Calculations on SiSSe (space group Ima2) ((010) in-plane biaxial strain of +2%) with PBEsol+D3 (remark: doubtful: it relaxed to a cell whose proportions differ from the given one's by over 8%) yield an elastic strain energy of 2.844 meV atom⁻¹ and a mean in-plane stress (negative in compression) of 1.030 GPa.

Calculations on GaAl2BP4 (space group R3m) ((0001) in-plane biaxial strain of +2.4%) with PBEsol yield an elastic strain energy of 12.29 meV atom⁻¹ and a mean in-plane stress (negative in compression) of 4.375 GPa.

Calculations on B1 PbSe (+3.6% shear deformation between [001] and [110]) with PBEsol yield an elastic strain energy of 2.012 meV atom⁻¹ and a shearing stress of 0.632 GPa.

With rigid-ion Morse (force field), we obtain for MgZnO2 (space group P4/nmm) (uniaxial strain ε = +1.5% along [100]) an elastic strain energy of 1.705 meV atom⁻¹ and a uniaxial stress (tension positive) of 3.876 GPa.

With PBEsol+D3(BJ), we obtain for Cd4HgS3Te2 (space group R3m) (+4.5% shear deformation between [11-20] and [1-100]) an elastic strain energy of 2.655 meV atom⁻¹ and a shearing stress of 0.710 GPa.

Calculations on cubic AlN (space group F-43m) (-1.5% uniaxial deformation along [111], cell otherwise fixed) with LDA yield an elastic strain energy of 3.358 meV atom⁻¹ and a uniaxial stress (tension positive) of -7.152 GPa.

Calculations on SrRu2O6 (space group P-31m) (+2.25% shear strain between [1-100] and [0001]) with r2SCAN yield an elastic strain energy of 0.835 meV atom⁻¹ and a shearing stress of 0.878 GPa.

Calculations on tetragonal SiS2 (space group I-42d) (-1.6% biaxial strain in the (001) plane) with LDA yield an elastic strain energy of 0.652 meV atom⁻¹ and a mean in-plane stress (negative in compression) of -0.329 GPa.

Calculations on InGaAl4P2As4 (space group Cm) (+1% biaxial strain in the (100) plane) with PBEsol yield an elastic strain energy of 2.215 meV atom⁻¹ and a mean in-plane stress (negative in compression) of 1.540 GPa.

With PBEsol, we obtain for beta-Y2Si2O7 ((001) in-plane biaxial strain of -2%) an elastic strain energy of 6.811 meV atom⁻¹ and a mean in-plane stress (negative in compression) of -4.255 GPa.

Calculations on SiGe7 (space group P-4m2) (-3% uniaxial deformation along [110], cell otherwise fixed) with PET-OMAD-S (machine-learned potential) yield an elastic strain energy of 6.881 meV atom⁻¹ and a uniaxial stress (tension positive) of -3.307 GPa.

With SCAN+rVV10, we obtain for Ga2S3 (space group Imm2) (-0.5% biaxial strain in the (001) plane) an elastic strain energy of 0.268 meV atom⁻¹ and a mean in-plane stress (negative in compression) of -0.469 GPa.

With AM05, we obtain for MgHgZnSe3 (space group P3m1) (-3% biaxial strain in the (11-20) plane) an elastic strain energy of 12.17 meV atom⁻¹ and a mean in-plane stress (negative in compression) of -2.435 GPa.

Calculations on ScGa2AlN4 (space group P-42m) ((100) in-plane biaxial strain of -0.8%) with PBEsol yield an elastic strain energy of 1.077 meV atom⁻¹ and a mean in-plane stress (negative in compression) of -1.625 GPa.

Calculations on zircon-type HfSiO4 ((110) in-plane biaxial strain of -1%) with LDA yield an elastic strain energy of 2.591 meV atom⁻¹ and a mean in-plane stress (negative in compression) of -3.632 GPa.

With PBEsol, we obtain for Sr5MgO6 (space group C2/m) (+3% biaxial strain parallel to (100), zero out-of-plane strain) an elastic strain energy of 19.16 meV atom⁻¹ and a mean in-plane stress (negative in compression) of 6.159 GPa.

Calculations on Cd2Hg2ZnSe5 (space group Cm) ((001) in-plane biaxial strain of -1.5%) with r2SCAN yield an elastic strain energy of 2.370 meV atom⁻¹ and a mean in-plane stress (negative in compression) of -0.915 GPa.

With GFN1-xTB (tight binding), we obtain for 4H-Ag (space group P63/mmc) (-1% biaxial strain in the (0001) plane) an elastic strain energy of 1.609 meV atom⁻¹ and a mean in-plane stress (negative in compression) of -1.413 GPa.

Calculations on KNa2POS3 (space group Cm) ((001) in-plane biaxial strain of +1.5%) with r2SCAN yield an elastic strain energy of 1.006 meV atom⁻¹ and a mean in-plane stress (negative in compression) of 0.470 GPa.

With CHGNet 0.3.0 (machine-learned potential), we obtain for Ni3ZnC (space group Pm-3m) ((001) in-plane biaxial strain of +1.6%) an elastic strain energy of 4.894 meV atom⁻¹ and a mean in-plane stress (negative in compression) of 4.329 GPa.

With PBEsol, we obtain for SnGeSTe (space group R3m) ((0001) in-plane biaxial strain of +0.8%) an elastic strain energy of 0.821 meV atom⁻¹ and a mean in-plane stress (negative in compression) of 0.708 GPa.

Calculations on Al3P2As (space group Imm2) ((100) in-plane biaxial strain of +1%) with PBEsol yield an elastic strain energy of 2.155 meV atom⁻¹ and a mean in-plane stress (negative in compression) of 1.635 GPa.

With vdW-DF3-opt1, we obtain for tetragonal WO3 (space group P4/nmm) (+4.5% shear deformation between [001] and [110]) an elastic strain energy of 5.227 meV atom⁻¹ and a shearing stress of 2.646 GPa.

With PET-MAD-S 1.6+D3(BJ) (machine-learned potential), we obtain for AgBC4N4 (space group P-43m) (uniaxial strain ε = +1.5% along [111]) an elastic strain energy of 0.182 meV atom⁻¹ and a uniaxial stress (tension positive) of 0.297 GPa.